Simulation summary

When the band of the C-H stretch of CH bonded to two C and O (one mode per cell) at the reacting site after the step AlMe2(OiPr) → AlMe(OiPr)* + Me* on Ru(0001) with no preadsorbed species (supercell cross-section 1.0 nm²) is calculated with r2SCAN+rVV10 (remark: the product may have lower forms), the mean length of the stretching bonds is 1.106 Å and the Cartesian force constant between the bond's two atoms (along the bond) is 25.7 eV/Å².
We ran PBEsol ΔSCF on r2SCAN+rVV10 geometries on an N atom (bonded to 2 C and Si, and to In of the surface) of intact adsorbed SiMe2(NMe2)2 on InP(110) (clean surface) (coverage = 0.68/nm2) (remark: its lab check passed, but had no case like this) and found that its core-level N 1s binding energy (from the vacuum level of the adsorbate-free surface, calibrated to one measured line) is 404.15 eV.
When the reactant complex of the gas-phase abstraction IrCl(CO)3 + SiCl3 → Ir(CO)3 + SiCl4 (doublet) is calculated with PW6B95-D3(BJ)//ωB97X-D3(BJ) (remark: not checked against measurements; strong spin-orbit coupling is left out), the enthalpy at 298 K relative to the separated reactants is -151.2 kJ/mol.
We ran PW6B95-D3(BJ)//ωB97X-D3(BJ) on the gas-phase metathesis reaction Mo(N(CH3)2)4 + Al(CH3)3 ⟶ Mo(N(CH3)2)3(CH3) + Al(N(CH3)2)(CH3)2 (remark: not checked against measurements; a ground state's spin is unsure) and found that its reaction enthalpy at 298 K is 4.1 kJ/mol.